Cd<sub>2</sub>MgTe<sub>3</sub> (space group Cc), (010) facet, 6.9 Å thick film / DFT-HSE06 / calculated E<sub>gap</sub>: 2.57 eV
Ag<sub>2</sub>Au<sub>9</sub>Sr<sub>3</sub> (space group C2/m), neutral silver on the gold site (8-fold site), supercell size: 28 atoms, reference: pure elements / DFT-HSE06 (remark: doubtful: it includes the strain energy of another functional's geometry) / defect formation enthalpy ΔH<sub>f</sub>: 0.28 eV
AuPtCa<sub>2</sub> (space group Amm2), lanthanum at the calcium position (next to 4 Au and 3 Pt), on 1 of 12 sublattice sites / DFT-r2SCAN / density of electronic states g(E) within roughly 0.4 eV on either side of the Fermi level: 0.391 states/eV per atom
OsCo<sub>3</sub>V<sub>4</sub> (space group Im-3m) / MACE-MPA-0 (machine-learned potential) / atomic volume: 12.5 A^3/atom
Sr2Rh4GeSb3 (space group P-4m2), neutral Rh-on-Sb antisite (4-fold site), 30-atom cell, from the pure elements / PET-OMAD-S (machine-learned potential) / defect formation enthalpy ΔH<sub>f</sub>: 1.12 eV
ordered In₀.₅Ga₀.₂₅Al₀.₂₅N (space group Amm2), O on the N site (O_N) (next to 2 Ga and 2 In), 12.5% O / TASK / calculated max. energy gap near E<sub>F</sub>: 1.006 eV / calculated energy of the lowest unoccupied state relative to the highest occupied state: 0.000 eV
Tl<sub>2</sub>Na<sub>3</sub>Br<sub>5</sub> (space group C2/m), (100) facet, 12.6 Å thick film / HSE03+SOC / calculated E<sub>gap</sub>: 3.69 eV
Mo<sub>4</sub>WNb<sub>3</sub> (space group P4/mmm) / r2SCAN+SOC / density of electronic states g(E) within roughly 0.4 eV on either side of the Fermi level: 0.556 states/eV per atom
In<sub>2</sub>AuPd (space group P-3m1), (10-10) facet, 10.9 Å thick film / DFT-PBEsol / density of electronic states g(E) within roughly 0.2 eV on either side of the Fermi level: 0.470 states/eV per atom
Ti<sub>2</sub>CeO<sub>6</sub> (space group P-31m), (11-20) facet, 5.1 Å thick film / DFT-PBEsol / VBM depth below vacuum: 6.86 eV
Au<sub>3</sub>NiAs<sub>8</sub> (space group R-3) / DFT-HSE06 / elastic stiffness constant C<sub>33</sub>: 155.8 GPa / elastic stiffness constant C<sub>44</sub>: 58.14 GPa / ν<sub>VRH</sub>: 0.307
GaAl<sub>2</sub>CuFe<sub>2</sub> (space group I4/mmm) / DFT-PBEsol / density of electronic states g(E) within roughly 0.4 eV on either side of the Fermi level: 0.833 states/eV per atom / spin polarization near the Fermi level: -12.11 % / maximum local spin moment: 0.151 Bohr magnetons / energy relative to the composition-weighted average of Fe<sub>2</sub>CuAl<sub>3</sub> and Fe<sub>2</sub>CuGa<sub>3</sub> in their P4/mmm forms: -2.284 meV/atom